DFT results

Crystal; Symmetry; Case; Theory; Remark; Surface energy [J/m2]
Mg2ZnN2; I4/mmm; (110) surface, 11.1 Å film; r2SCAN meta-GGA; -; 0.72
La₂PtSe; R-3m; (10-10) slab, 12.0 Å thin film; HSE06 hybrid DFT; doubtful: it includes the strain energy of another functional's geometry; 1.03
ordered Mg₀.₅Cd₀.₅S₀.₅Se₀.₅; Pmc2₁; (0 1 0) slab, 7.2 Å thin film; r2SCAN meta-GGA; -; 0.38
IrIn₂O₆; Pnnm; (0 0 1) slab, 13.1 Å thin film; DFT (PBEsol); -; 1.33
La₂Rh₂In₃; C2/m; (1 0 0) slab, 4.7 Å thin film; HSE06 hybrid DFT; doubtful: it includes the strain energy of another functional's geometry; 0.77
Pt₄Ni₃Ga; I4/mmm; (1 0 0) slab, 9.6 Å thin film; HSE06 hybrid DFT; doubtful: it includes the strain energy of another functional's geometry; 1.78
NiBi2; Pa-3; (110) surface, 6.9 Å film; r2SCAN+rVV10; doubtful: it includes the strain energy of another functional's geometry; 0.70
CdZn₂S₂Te; P3m1; (11-20) slab, 10.2 Å thin film; WC; doubtful: it includes the strain energy of another functional's geometry; 0.37